Task: estimate the r²SCAN, of the electrons alone, at long wavelengths result for HgNa<sub>2</sub>O<sub>2</sub> in I4/mmm, No. 139.
Answer: refractive index (RI) 1.858 and optical anisotropy Δn 0.185

Task: estimate the r²SCAN, of the electrons alone, at long wavelengths result for BeN<sub>3</sub>Cl in P2/c, No. 13.
Answer: refractive index (RI) 1.680 and optical anisotropy Δn 0.291

Task: estimate the r²SCAN, of the electrons alone, at long wavelengths result for PbCaBa<sub>2</sub>F<sub>8</sub> in I4/mmm, No. 139.
Answer: refractive index (RI) 1.578 and optical anisotropy Δn 0.004

Task: estimate the r²SCAN, of the electrons alone, at long wavelengths result for AlLi<sub>3</sub>F<sub>6</sub> in C2, No. 5.
Answer: refractive index (RI) 1.372 and optical anisotropy Δn 0.020
As measured, AlLi3F6 (Pna21) has a refractive index of 1.3714.

Q: What does r²SCAN, of the electrons alone, at long wavelengths give for GeB<sub>2</sub>O<sub>5</sub> in Pna2<sub>1</sub>, No. 33?
A: The refractive index (RI) is 1.562 and the optical anisotropy Δn is 0.014.

Task: estimate the r²SCAN, of the electrons alone, at long wavelengths result for ScLiO<sub>2</sub> in I4<sub>1</sub>/amd, No. 141.
Answer: refractive index (RI) 1.985 and optical anisotropy Δn 0.012

Task: estimate the r²SCAN, of the electrons alone, at long wavelengths result for Mg<sub>2</sub>NF in Pmma, No. 51.
Answer: refractive index (RI) 1.890 and optical anisotropy Δn 0.022

Task: estimate the r²SCAN, of the electrons alone, at long wavelengths result for TaAlO<sub>4</sub> in Cmmm, No. 65.
Answer: refractive index (RI) 2.067 and optical anisotropy Δn 0.296

Q: What does r²SCAN, of the electrons alone, at long wavelengths give for LaRbO<sub>2</sub> in R-3m, No. 166?
A: The refractive index (RI) is 1.879 and the optical anisotropy Δn is 0.152.

Task: estimate the r²SCAN, of the electrons alone, at long wavelengths result for AlNaF<sub>4</sub> in P2<sub>1</sub>/m, No. 11.
Answer: refractive index (RI) 1.375 and optical anisotropy Δn 0.010

Q: What does r²SCAN, of the electrons alone, at long wavelengths give for TiGeO<sub>4</sub> in P2/c, No. 13?
A: The refractive index (RI) is 2.345 and the optical anisotropy Δn is 0.122.

Q: What does r²SCAN, of the electrons alone, at long wavelengths give for Ba2CaF6 in P-62m?
A: The refractive index (RI) is 1.573 and the optical anisotropy Δn is 0.008.